| Formula | Space group | System | Theory | Remark | Result |
|---|---|---|---|---|---|
| (1 0 0)-oriented Y5SnSe4 surface | I4/m | 4.6 Å film | r²SCAN | - | vacuum work function 2.83 eV |
| Ti4VAl2C3 | R3m | nitrogen at the carbon position (N_C) (site 2 of 3), 1 in 12 | GGA-PBEsol | - | energy of substitution -2.37 eV |
| Fe6CrMo2Mn3 | Immm | - | r²SCAN | doubtful | calculated band-gap energy 0.00 eV |
| Mg5Rh6P | C2/m | Fe substituting for Rh (13-fold site), 1 in 12 | r²SCAN | - | energy of substitution 0.98 eV |
| MgAlGaSnAs4 | I-4 | - | HSE | - | formation enthalpy -0.47 eV/atom |
| Ag2RuBr6 | R-3 | free-standing 2D crystal, 1 layer | r2SCAN+D3(BJ) | - | maximum atom-resolved spin moment 1.204 μB |
| RhNiCu2Al4 | Amm2 | neutral rhodium-site vacancy (VRh), 32-atom cell | r²SCAN | - | average nearest-neighbor outward relaxation at the defect site -0.033 Å; maximum atomic displacement in the host lattice 0.095 Å |
| Ag2MnGeTe4 | I-42m | neutral manganese interstitial (Mn_i), 32-atom cell | GGA-PBEsol | - | near-Fermi-level density of states (DOS, window half-width ≈ 0.4 eV) 0.338 states/eV per atom; DOS spin polarization near E_F 20.41 %; total magnetic moment per cell 21.32 μB; maximum atom-resolved spin moment 4.101 μB |
| Y5CN4 | R-3m | neutral carbon interstitial (C_i), 30-atom cell, from the pure elements | r2SCAN+SOC | doubtful: it includes the strain energy of another functional's geometry | defect formation energy -1.46 eV |
| Ba2SrIn2As4 | C2/m | - | GGA-PBEsol | without LO-TO splitting | highest-frequency Γ mode without LO–TO splitting 206 cm^-1 |
| (11-20)-oriented Ni7Cu2 surface | P-31m | 4.3 Å film | HSE | doubtful: the cells may be in different spin or electronic states, so their differences needn't come from the stated change | near-Fermi-level density of states (DOS, window half-width ≈ 0.2 eV) 0.229 states/eV per atom; DOS spin polarization near E_F 19.25 %; maximum atom-resolved spin moment 0.983 μB |
| (1 1 0)-oriented AgAsO3 surface | C2/m | 16.3 Å film | PBEsol+D3(BJ) | - | VBM depth below vacuum 6.14 eV |